Computed values

orthorhombic ordered In$_{1.5}$Al$_{0.5}$F$_3$ (space group Immm, orthorhombic)
functional: r2SCAN
magnetic moment: 0.00 μB/atom

LiTiCoSi (space group F-43m)
functional: r2SCAN
magnetic moment: 0.00 μB/atom

orthorhombic Bi$_4$Ti$_3$Ca (space group Fmmm, orthorhombic)
functional: r2SCAN
magnetic moment: 0.00 μB/atom

Fe4Co5 (space group I4/mmm)
functional: r2SCAN
magnetic moment: 2.30 μB/atom

tetragonal In$_8$AgMg$_2$ (space group P4/mmm, tetragonal)
functional: r2SCAN
magnetic moment: 0.00 μB/atom

orthorhombic GaPSe$_2$S$_2$ (space group P222, orthorhombic)
functional: optB86b-vdW
magnetic moment: 0.00 μB/atom

monoclinic ordered Na$_{0.5}$Li$_{0.5}$FeSi$_2$O$_6$ (space group C2, monoclinic)
functional: r2SCAN+U
magnetic moment: 0.00 μB/atom

cubic ordered CaTe$_{0.25}$S$_{0.75}$ (space group Pm$\bar{3}$m, cubic)
functional: r2SCAN
magnetic moment: 0.00 μB/atom

monoclinic As$_2$TeSe$_2$ (space group C2/m, monoclinic)
functional: rev-vdW-DF2
magnetic moment: 0.00 μB/atom

tetragonal TaZrSb (space group I4/mmm, tetragonal)
functional: r2SCAN
magnetic moment: 0.00 μB/atom

monoclinic CrSrN$_2$ (space group P2$_1$/c, monoclinic)
functional: PBE0
magnetic moment: 0.00 μB/atom

NiAgBi2 (space group P-3m1)
functional: r2SCAN+rVV10
magnetic moment: 0.00 μB/atom

cubic Laves phase Ir$_2$Y
functional: r2SCAN
magnetic moment: 0.00 μB/atom

La4Ni3Pb4 (space group R3)
functional: r2SCAN
magnetic moment: 0.00 μB/atom

cubic uranium dioxide
functional: r2SCAN
magnetic moment: 0.00 μB/atom

cassiterite (tin dioxide)
functional: r2SCAN+rVV10
magnetic moment: 0.00 μB/atom

Cs2Li3Br5 (space group C2/m)
functional: r2SCAN+rVV10
magnetic moment: 0.00 μB/atom

SmCrS3 (space group Pnma)
functional: r2SCAN
remark: 4f moments left out
magnetic moment: 0.00 μB/atom

tetragonal NiYP$_2$ (space group I$\bar{4}$m2, tetragonal)
functional: r2SCAN
magnetic moment: 0.00 μB/atom

tetragonal SnHgRb$_2$Se$_4$ (space group I$\bar{4}$2m, tetragonal)
functional: r2SCAN
magnetic moment: 0.00 μB/atom

CLYC (CLYC)
functional: r2SCAN+rVV10
magnetic moment: 0.00 μB/atom

orthorhombic Sc$_2$KF$_7$ (space group Cmmm, orthorhombic)
functional: r2SCAN+rVV10
magnetic moment: 0.00 μB/atom

CaAl2Si2-type Mg$_2$BaAs$_2$
functional: r2SCAN
magnetic moment: 0.00 μB/atom

monoclinic Pd$_3$CaP$_2$ (space group C2/m, monoclinic)
functional: r2SCAN
magnetic moment: 0.00 μB/atom